crystal; theory; remark; thermochemical threshold at 0 K [eV]
dissociative electron capture by gaseous BFBr to give BBr + F⁻; PBE0-D3(BJ)//ωB97X-D3(BJ); not checked against measurements; 2.44